Computed values

Task: estimate the HSE06 result for CaYAlGeO6 in #7 (remark: without LO-TO splitting).
Answer: highest optical phonon frequency at Γ 778 cm^-1

Q: What does HSE06 give for Ge in C2/m?
A: The calculated energy band gap is 0.0 eV.